Calculated properties

GaAs (F-43m), Cu on Ga's site at the Ga core of the Frank partial of vacancy type, Burgers vector 1/3⟨111⟩, line along ⟨110⟩, fault plane (111), lowest core structure found, one defect per 16.0 Å of line; r2SCAN meta-GGA (remark: this method missed its lab check in Si); defect–dislocation binding energy at EF = EV + 0.09 eV, positive for attraction 1.34 eV; defect–dislocation binding energy at EF = EV + 0.85 eV, positive for attraction 0.64 eV
Si (Fd-3m), interstitial Zr at the Lomer edge dislocation, Burgers vector 1/2⟨110⟩, line along ⟨110⟩, glide plane (001), core structure: 5/7 ring, one defect per 15.4 Å of line; dielectric-dependent r2SCAN hybrid on r2SCAN geometries (remark: the same calculation in r2SCAN missed its lab check; may be much too strong, as the cell's other dislocations add to the shear; the crystal between the cell's cores is strongly sheared); Eb to the dislocation (Eb > 0 attractive), EF at midgap, q_core = 0, q_bulk = +1 1.86 eV
silicon carbide (F-43m, No. 216), substitutional Cr on the Si site at the Si-core 90° Shockley partial, Burgers vector 1/6⟨112⟩, line along ⟨110⟩, glide plane (111), core structure: glide set, with the double-period reconstruction, one defect per 12.3 Å of line; r2SCAN meta-GGA (remark: this method missed its lab check in Si); defect–dislocation binding energy at EF = EV + 0.52 eV, positive for attraction 1.26 eV; defect–dislocation binding energy at EF = EV + 1.72 eV, positive for attraction 0.76 eV
C (Fd-3m), interstitial Na at the 90° Shockley partial, Burgers vector 1/6⟨112⟩, line along ⟨110⟩, glide plane (111), core structure: glide set, with the double-period reconstruction, one defect per 10.1 Å of line; dielectric-dependent r2SCAN hybrid on r2SCAN geometries (remark: the same calculation in r2SCAN missed its lab check in Si); Eb to the dislocation (Eb > 0 attractive), EF at midgap, q_core = 0, q_bulk = +1 7.51 eV
gallium antimonide (F-43m, No. 216), substitutional Si on the Sb site at the Sb-core 30° Shockley partial, Burgers vector 1/6⟨112⟩, line along ⟨110⟩, glide plane (111), core structure: glide set, with its core atoms paired along the line, one defect per 17.3 Å of line; dielectric-dependent r2SCAN hybrid on r2SCAN geometries (remark: the same calculation in r2SCAN missed its lab check in Si; includes the potential of a charged line, which depends on the cell; an electronic state is unsure); defect–dislocation binding energy for q = -1, positive for attraction 0.24 eV
AlSb (F-43m), Cd on Al's site at the Sb core of the 90° Shockley partial, Burgers vector 1/6⟨112⟩, line along ⟨110⟩, glide plane (111), core structure: glide set, with the double-period reconstruction, one defect per 17.5 Å of line; HSE06 on r2SCAN geometries (remark: the same calculation in r2SCAN missed its lab check in Si; includes the potential of a charged line, which depends on the cell); defect–dislocation binding energy for q = -1, positive for attraction 0.65 eV
germanium (Fd-3m, No. 227), Fe on an interstitial site at the Shockley partial with a 30° angle between Burgers vector and dislocation line, Burgers vector 1/6⟨112⟩, line along ⟨110⟩, glide plane (111), core structure: glide set, with its core atoms paired along the line, one defect per 16.1 Å of line; HSE06 on r2SCAN geometries (remark: the same calculation in r2SCAN missed its lab check in Si; an electronic state is unsure); defect–dislocation binding energy at EF = EV + 0.11 eV, positive for attraction 0.14 eV; defect–dislocation binding energy at EF = EV + 0.61 eV, positive for attraction 0.81 eV
InP (F-43m), Si on In's site at the P core of the perfect 60° dislocation, Burgers vector 1/2⟨110⟩, line along ⟨110⟩, glide plane (111), core structure: glide set, with a 5/7 ring and a single period, one defect per 16.7 Å of line; r2SCAN meta-GGA (remark: this method missed its lab check in Si; includes the potential of a charged line, which depends on the cell); defect–dislocation binding energy for q = +1, positive for attraction 0.80 eV
gold (Fm-3m, No. 225), interstitial C at the 60° dislocation with Burgers vector b = 1/2⟨110⟩, b = 1/2⟨110⟩, ξ ∥ ⟨110⟩, (111) glide plane, defect repeated periodically every 8.7 Å along the line; GGA-PBEsol (remark: the same calculation in r2SCAN missed its lab check in other metals); defect–dislocation binding energy, positive for attraction 0.53 eV